compound	system	theory	remark	TS energy relative to separated reactants [eV]	E_TS − E_IS, with the adsorbed state as initial state (IS) [eV]	shift of the transition-state energy by the inhibitor, inhibited less uninhibited surface, each at its best site [eV]	final-state energy with products adsorbed, relative to reactants at infinite separation [eV]	ΔE_rxn (separated reactants → separated products) [eV]
methylated amorphous SiO2 with 2.8 Si-CH3/nm² and 1.4 OH/nm² (model of SiOCH)	reaction O-H* + Ru(EtCp)2 → O-Ru(EtCp)* + EtCpH (Ru(EtCp)2 = bis(ethylcyclopentadienyl)ruthenium) at a full inhibitor layer of pivalic acid (bound by tBuCOOH + OH* → C5H9O2* + H2O; 0.7 per nm²), supercell area of 1.45 nm²	HSE06-D3(BJ)//r²SCAN+rVV10	not checked against measurements; one patch of a glass that a learned potential made; the slab may have a lower form	1.92	2.76	0.67	1.14	2.38